DFT results

formula  symmetry  system  theory  remark  result
quartz-type boron arsenate  -  Be-on-B substitution (Be_B)  r2SCAN with HSE06 band edges  further charges may be stable  emission linewidth at 300 K for electron capture by the 0 charge state 0.81 eV
monoclinic calcium dihydrogen pyrophosphate (CaH2P2O7)  C2/c  C-on-O substitution (C_O), 4e (0, 0.53, 0.25)  r2SCAN with HSE06 band edges  further charges may be stable  emission linewidth at 300 K for electron capture by the 0 charge state 1.09 eV
orthorhombic CsYCdSe3  Cmcm  Cd-on-Y antisite defect (Cd_Y)  r2SCAN+rVV10 with HSE06 band edges  -  emission linewidth at 300 K for electron capture by the 0 charge state 0.50 eV
baddeleyite titanium(IV) oxide  -  C-on-O substitution (C_O), 4e (0.05, 0.74, 0.54)  r2SCAN with HSE06 band edges  -  emission linewidth at 300 K for hole capture by the -2 charge state 0.51 eV
Sr3In2P4  Pnnm  C on P's site, site 4g at 0.24 0.57 0  r2SCAN+rVV10 with HSE06 band edges  -  emission linewidth at 300 K for hole capture by the -1 charge state 0.31 eV
Sr2Zn2O2SeS  P3m1  Sr vacancy, site 1b at 1/3 2/3 0.49  r2SCAN with HSE06 band edges  -  emission linewidth at 300 K for electron capture by the -1 charge state 0.47 eV
orthorhombic IrPTe  Pbca  vacant Ir site (Vac_Ir)  r2SCAN with HSE06 band edges  further charges may be stable  emission linewidth at 300 K for hole capture by the -1 charge state 0.18 eV
triclinic In3AsSe6  P-1  vacant Se site (Vac_Se), 2i position, fractional coordinates 0.26, 0.95, 0.09  r2SCAN+rVV10 with HSE06 band edges  further charges may be stable  emission linewidth at 300 K for electron capture by the +1 charge state 0.40 eV
orthorhombic strontium tin oxide (SrSnO3)  Cmcm  N-on-O substitution (N_O), crystallographic site 8f, atomic coordinates (0, 0.37, 0.55)  r2SCAN with HSE06 band edges  further charges may be stable  emission linewidth at 300 K for hole capture by the -1 charge state 0.58 eV
X1-lanthanum monosilicate  -  Zr-on-La substitution (Zr_La), 4e (0.01, 0.12, 0.23)  r2SCAN with HSE06 band edges  -  emission linewidth at 300 K for hole capture by the 0 charge state 0.57 eV
tetragonal SrMg3TiN4  I41/a  Al-on-Ti substitution (Al_Ti)  r2SCAN with HSE06 band edges  further charges may be stable  emission linewidth at 300 K for electron capture by the 0 charge state 0.44 eV
LiNbO3-type magnesium titanium trioxide  -  interstitial H (H_i)  r2SCAN with HSE06 band edges  -  emission linewidth at 300 K for hole capture by the 0 charge state 0.65 eV